DFT results

Within r²SCAN, Al₅Cu₂Zr in #139 is found to have a permittivity at 633 nm (ε1) of 3.9 and a permittivity at 633 nm (ε2) of 25.

Within r²SCAN, Pt3AgB in C2/m is found to have a permittivity at 633 nm (ε1) of -7.7 and a permittivity at 633 nm (ε2) of 16.

Within r²SCAN, Ca2Pd3Ga2 in C2/m is found to have a permittivity at 633 nm (ε1) of -5.3 and a permittivity at 633 nm (ε2) of 10.

Within r2SCAN+rVV10, SbSnTe₄ in #12 is found to have a permittivity at 633 nm (ε1) of -3.5 and a permittivity at 633 nm (ε2) of 14.